Calculated properties

CdHgSTe (Pmm2) (+0.8% biaxial strain in the (001) plane) was studied in GGA-PBEsol, where its lowest zone-centre optic mode frequency (negative when imaginary) equals 14.19 cm⁻¹.
Within PET-MAD-S 1.6+D3(BJ) (machine-learned potential), Cu$_2$SiO$_3$ (Cmc2$_1$) (-0.8% biaxial strain in the (100) plane) is found to have a lowest zone-centre optic mode frequency (negative when imaginary) of 54.74 cm⁻¹.
Within DFT-LDA, Sr$_2$TeBr$_2$ (R$\bar{3}$m) (+0.75% uniaxial strain along [0001]) is found to have a lowest zone-centre optic mode frequency (negative when imaginary) of 55.99 cm⁻¹.
scandium oxysulfide (Sc$_2$O$_2$S) (P$\bar{3}$m1) was studied in r2SCAN meta-GGA, where its lowest zone-centre optic mode frequency (negative when imaginary) equals 197.1 cm⁻¹.
LiCdN (R3m) was studied in PET-OMat-S (machine-learned potential), where its lowest zone-centre optic mode frequency (negative when imaginary) equals 32.48 cm⁻¹.
Within GGA-PBEsol, Cd$_2$HgS$_3$ (P$\bar{4}$m2) is found to have a lowest zone-centre optic mode frequency (negative when imaginary) of 25.11 cm⁻¹, a lattice thermal conductivity (κ$_{xx}$ + κ$_{yy}$ + κ$_{zz}$)/3 at 300 K of 2.156 W/m·K, a κ$_{lat}$ ⊥ c at 300 K of 2.611 W/m·K and an isotropic average of the lattice thermal conductivity tensor at 300 K in the absence of isotopic disorder of 2.193 W/m·K.
Cu$_3$O (P$\bar{3}$1m) (at 12 GPa) was studied in SevenNet-l3i5 (machine-learned potential) (remark: doubtful: it relaxed to a cell whose proportions differ from the given one's by over 8%), where its lowest zone-centre optic mode frequency (negative when imaginary) equals 111.4 cm⁻¹.
Within r2SCAN meta-GGA, Mg$_2$HgZn$_2$Se$_5$ (I$\bar{4}$m2) (at 2 GPa) is found to have a lowest zone-centre optic mode frequency (negative when imaginary) of 22.63 cm⁻¹, an average high-frequency dielectric constant of 6.019 and a n$_∞$ (orientational average) of 2.453.
wurtzite gallium arsenide (+4.5% shear strain between [0001] and [11-20]) was studied in GGA-PBEsol, where its lowest zone-centre optic mode frequency (negative when imaginary) equals 53.69 cm⁻¹.
Within GGA-PBEsol, In5AlP6 (P3m1) (on the lattice of In5AlAs6) is found to have a lowest zone-centre optic mode frequency (negative when imaginary) of 36.00 cm⁻¹.
BSeCl (Amm2) was studied in PET-OMAD-S+D3(BJ) (machine-learned potential) (remark: doubtful: it relaxed to a cell whose proportions differ from the given one's by over 8%), where its lowest zone-centre optic mode frequency (negative when imaginary) equals 71.02 cm⁻¹.
Al3GaP2As2 (Amm2) (-1.6% uniaxial strain along [100]) was studied in GGA-PBEsol, where its lowest zone-centre optic mode frequency (negative when imaginary) equals 70.59 cm⁻¹.
Within r2SCAN meta-GGA, Ga$_3$Al$_2$N$_4$P (Cm) (+2% biaxial strain in the (010) plane, other dimensions held) is found to have a lowest zone-centre optic mode frequency (negative when imaginary) of 115.2 cm⁻¹.
Within PET-OMAD-S (machine-learned potential), Pt$_2$B (Pnnm) is found to have a lowest zone-centre optic mode frequency (negative when imaginary) of 64.45 cm⁻¹.
Cu2O (Pn-3m) (+1% biaxial strain in the (110) plane) was studied in r2SCAN meta-GGA, where its lowest zone-centre optic mode frequency (negative when imaginary) equals 70.06 cm⁻¹.
MoNi2Al (P63/mmc) was studied in SevenNet-0 (machine-learned potential), where its lowest zone-centre optic mode frequency (negative when imaginary) equals 79.17 cm⁻¹.
AgPbBi (C2/m) was studied in r2SCAN meta-GGA (remark: doubtful: the cells may differ in a second way, such as a distortion that only some of them made, so their differences needn't come from the stated change), where its lowest zone-centre optic mode frequency (negative when imaginary) equals 29.38 cm⁻¹.
Within GGA-PBEsol, InGa5P3Sb3 (P3m1) (on the lattice of InAl5P3Sb3) is found to have a lowest zone-centre optic mode frequency (negative when imaginary) of 26.90 cm⁻¹.
Within EAM (force field), CuAl$_5$ (C2/m) is found to have a lowest zone-centre optic mode frequency (negative when imaginary) of 119.6 cm⁻¹.
Within GGA-PBEsol, hexagonal tricobalt nitride is found to have a lowest zone-centre optic mode frequency (negative when imaginary) of 147.9 cm⁻¹.
SrZn$_3$In (I4mm) was studied in SevenNet-l3i5 (machine-learned potential), where its lowest zone-centre optic mode frequency (negative when imaginary) equals 10.62 cm⁻¹.
Within r2SCAN+D3(BJ)-ATM, calcium magnesium oxide (CaMgO$_2$) (P3$_1$21) is found to have a lowest zone-centre optic mode frequency (negative when imaginary) of 40.90 cm⁻¹, an average high-frequency dielectric constant of 3.099, a n$_∞$ (orientational average) of 1.760 and a Δn (n$_e$ − n$_o$) of 0.006.
Within r2SCAN meta-GGA, Pb$_3$SnSe$_3$Te (R3m) (-3% biaxial strain in the (0001) plane, other dimensions held) (remark: doubtful: differences from other cells or methods may come from unequal k-meshes, smearings or other settings) is found to have a lowest zone-centre optic mode frequency (negative when imaginary) of 40.42 cm⁻¹.
Within GGA-PBEsol, NbCu (P4/mmm) is found to have a lowest zone-centre optic mode frequency (negative when imaginary) of 181.4 cm⁻¹, a phonon resistivity ρ$_{ph}$ perpendicular to c at T = 300 K of 10.64 micro-ohm cm, a phonon-induced electrical resistivity in the c direction at 300 K of 22.52 micro-ohm cm, an electron-phonon coupling strength λ of 0.648 and an electronic MFP λ$_e$ (T = 300 K) of 4.885 nm.